- Y4SiGeTe2 [Imma, no. 74], Imma order with 62% unlike pairs: r2SCAN heat of formation -1.32 eV/atom
- Ti3NbSi2 [Cmmm]: OFR2 (remark: doubtful: it includes the strain energy of another functional's geometry) heat of formation -0.67 eV/atom
- Y2TiNiSi2 [P-4m2]: PET-OMat-S (machine-learned potential) heat of formation -0.71 eV/atom
- TaZrAl4 [F-43m]: r2SCAN heat of formation -0.42 eV/atom
- GaB2As3 [Imm2, no. 44]: optB88-vdW (remark: doubtful: it includes the strain energy of another functional's geometry) heat of formation -0.01 eV/atom
- BaSeI [Immm, no. 71]: PBEsol heat of formation -1.70 eV/atom
- RuMo2SiN2 [P4mm, no. 99]: TM heat of formation -0.29 eV/atom
- Sr2PdCd [P4/mmm]: SCAN heat of formation -0.47 eV/atom
- Ag4Zn2TiGeTe8 [C2, no. 5]: r2SCAN heat of formation -0.32 eV/atom
- LuCoF5 [C2/c, no. 15]: PBEsol heat of formation -2.94 eV/atom
- Fe2Al2Si [P-3m1, no. 164]: HSE06 heat of formation 0.25 eV/atom
- Sn5Pb4Si [Cm]: optB88-vdW heat of formation 0.20 eV/atom
- Ni2Pd2Au3In2 [P-1, no. 2], P-1 order with 43% unlike pairs: MACE-MPA-0 (machine-learned potential) heat of formation -0.19 eV/atom
- VTaSe4 [P2/c, no. 13]: r2SCAN (remark: doubtful) heat of formation -0.80 eV/atom
- GaSF [Amm2, no. 38]: SevenNet-0+D3(BJ) (machine-learned potential) heat of formation -1.35 eV/atom
- ZrHfSnSe6 [P3m1, no. 156]: r2SCAN+rVV10 heat of formation -1.19 eV/atom